Compound & System & Method & Remark & Result \\
\hline
additional Ar atom in a-WN & in one cell, at the most stable site, with nearby atoms N 2.53, N 2.57, W 2.65, N 2.73, N 2.75, W 2.82, N 2.90, W 3.25 Å away & r2SCAN & a learned potential made the glass & Bader charge of Ar -0.03 e; rough partial volume of Ar 8.8 Å³; largest displacement of a host atom (one of W) 1.17 Å \\
CaMgSi2O6 in non-crystalline form & one Ar atom, at one cell's lowest site, centred 2.65 Å from the nearest atom of the undisturbed glass, closest contact Ar to Ca 2.78 Å, at rest & r2SCAN+rVV10 & a learned potential made the glass & Bader charge of Ar -0.02 e; largest displacement of an atom of the glass 0.19 Å; strain energy of the glass 0.18 eV \\